Computed values

Q: What does r²SCAN+rVV10 give for aniline adsorbed on Si(111), with one CH3 on each top Si atom (molecularly adsorbed at 0.87 per nm²)?
A: The minimum nonbonded C(ads)···H(surf) distance is 2.87 Å.

Q: What does r²SCAN+rVV10 give for CF2 adsorbed on Ge(100)-(2×1) with one OH and one H per dimer, all OH on the same side of the row (molecularly adsorbed at 0.78 per nm²) (remark: at best metastable, as a reacted form is lower in r2SCAN+rVV10)?
A: The minimum nonbonded C(ads)···H(surf) distance is 1.99 Å and the largest adsorption-induced change in C-F bond length is -0.007 Å.

Task: estimate the r²SCAN+rVV10 result for ZrCp(NMe2)3 adsorbed on TiN(111), with a full layer of O in the places of the next N, and H on one O in three (molecularly adsorbed at 0.62 per nm²) (remark: an idealized termination; at best metastable, as a reacted form is lower in r2SCAN+rVV10).
Answer: minimum nonbonded C(ads)···H(surf) distance 2.32 Å, largest adsorption-induced change in Zr-C bond length 0.052 Å, largest adsorption-induced change in Zr-N bond length -0.013 Å and largest C-C bond length change upon adsorption 0.011 Å

Task: estimate the r²SCAN+rVV10 result for Co(MeCp)2 adsorbed on α-cristobalite SiO2(101) with 4.9 single silanols per nm² (coverage 0.61 per nm², intact).
Answer: minimum nonbonded C(ads)···H(surf) distance 2.38 Å and largest adsorption-induced change in Co-C bond length 0.021 Å

Task: estimate the r²SCAN+rVV10 result for benzene adsorbed on 4H-SiC(0001), with one OH on each top Si atom (coverage 1.02 per nm², intact) (remark: an idealized termination).
Answer: minimum nonbonded C(ads)···H(surf) distance 2.58 Å

Q: What does r²SCAN+rVV10 give for pyridine adsorbed on θ-TaN(0001), with a full layer of NH in the places of the next N (molecularly adsorbed at 1.12 per nm²) (remark: an idealized termination)?
A: The minimum nonbonded C(ads)···H(surf) distance is 2.61 Å.

Task: estimate the r²SCAN+rVV10 result for acetic acid adsorbed on diamond(100)-(2×1), with one H on each dimer atom (coverage 0.99 per nm², intact).
Answer: minimum nonbonded C(ads)···H(surf) distance 2.56 Å, largest adsorption-induced change in C-O bond length -0.004 Å, largest adsorption-induced change in C-H bond length 0.001 Å and largest adsorption-induced change in O-H bond length 0.001 Å

Q: What does r²SCAN+rVV10 give for tricarbonyl(2,3-dimethylbutadiene)ruthenium adsorbed on hydroxylated α-Al2O3(0001), with 15.3 bridging OH per nm² (molecularly adsorbed at 0.73 per nm²)?
A: The minimum nonbonded C(ads)···H(surf) distance is 2.40 Å.

Q: What does r²SCAN+rVV10 give for CoCp(CO)2 adsorbed on β-Si3N4(0001) with 6.0 F and 6.0 NH per nm² (molecularly adsorbed at 0.67 per nm²)?
A: The minimum nonbonded C(ads)···H(surf) distance is 2.51 Å, the largest adsorption-induced change in Co-C bond length is -0.040 Å and the largest C-C bond length change upon adsorption is -0.028 Å.